DFT results

crystal; space group; functional; result
Rb3InV2O8; P-3m1; r2SCAN with spin–orbit coupling; "spin splitting ΔEVB 0.00 meV; valence-band linear Rashba/Dresselhaus spin-splitting coefficient 0.00 eV Å; spin splitting of the conduction band 0.00 meV; conduction-band spin-splitting coefficient α 0.00 eV Å"
SrAcTcN4; P21/m; r2SCAN with spin–orbit coupling; "spin splitting ΔEVB 0.00 meV; valence-band linear Rashba/Dresselhaus spin-splitting coefficient 0.00 eV Å; spin splitting of the conduction band 0.00 meV; conduction-band spin-splitting coefficient α 0.00 eV Å"
RaF4; R-3m; r2SCAN with spin–orbit coupling; "spin splitting ΔEVB 0.00 meV; valence-band linear Rashba/Dresselhaus spin-splitting coefficient 0.00 eV Å; spin splitting of the conduction band 0.00 meV; conduction-band spin-splitting coefficient α 0.00 eV Å"
C15H16N4O4; C2221; r2SCAN with spin–orbit coupling; "spin splitting ΔEVB 0.00 meV; spin splitting of the conduction band 0.00 meV"
CsSO3Cl; P21/c; r2SCAN with spin–orbit coupling; "spin splitting ΔEVB 0.00 meV; valence-band linear Rashba/Dresselhaus spin-splitting coefficient 0.00 eV Å; spin splitting of the conduction band 0.00 meV; conduction-band spin-splitting coefficient α 0.00 eV Å"
Rb2MgCdCl6; R-3m; r2SCAN with spin–orbit coupling; "spin splitting ΔEVB 0.00 meV; valence-band linear Rashba/Dresselhaus spin-splitting coefficient 0.00 eV Å; spin splitting of the conduction band 0.00 meV; conduction-band spin-splitting coefficient α 0.00 eV Å"
RbSb(CO3)2; C2/c; r2SCAN with spin–orbit coupling; "spin splitting ΔEVB 0.00 meV; valence-band linear Rashba/Dresselhaus spin-splitting coefficient 0.00 eV Å; spin splitting of the conduction band 0.00 meV; conduction-band spin-splitting coefficient α 0.00 eV Å"
Rb2Zn3F8; C2/m; r2SCAN with spin–orbit coupling; "spin splitting ΔEVB 0.00 meV; valence-band linear Rashba/Dresselhaus spin-splitting coefficient 0.00 eV Å; spin splitting of the conduction band 0.00 meV; conduction-band spin-splitting coefficient α 0.00 eV Å"